compound & case & theory & remark & result \\
\hline
amorphous Ga2O3 & Ga atom (bonded to 5 O; 3.49 Å from the defect) at an O vacancy (charge 0; the missing O was bonded to 3 Ga; nearest metals Ga at 1.5 Å, Ga at 1.7 Å, Ga at 2.2 Å, Ga at 3.3 Å and Ga at 3.5 Å) & HSE06 on r²SCAN geometries & such values missed their lab check; a learned potential made the glass & quadrupole coupling C_Q of ⁷¹Ga -13.9 MHz \\
amorphous InGaZnO4 (cooled at 3 K/ps) & Ga atom (bonded to 4 O; 3.85 Å from the defect) at an O vacancy (charge +2; the missing O was bonded to 2 Ga and 1 Zn; nearest metals Ga at 1.9 Å, Ga at 2.0 Å, Zn at 2.7 Å, Zn at 2.8 Å and Zn at 3.2 Å) & r2SCAN & such values missed their lab check; a learned potential made the glass & quadrupole coupling C_Q of ⁷¹Ga -17.1 MHz; field-gradient asymmetry η 0.52 \\